Computed values

fluorine–nitrogen-vacancy complex in the vicinity of the Si(001)–Si$_3$N$_4$ interface, in the amorphous Si$_3$N$_4$, 0.3 Å away from interface 1
functional: r²SCAN
remark: one site in one model; the defect moves or rebonds away from this site; includes a wider rearrangement of the stack; the same calculation in HSE06 missed its lab check
E$_t$ − E$_v$ (+2/+1), Si: 0.06 eV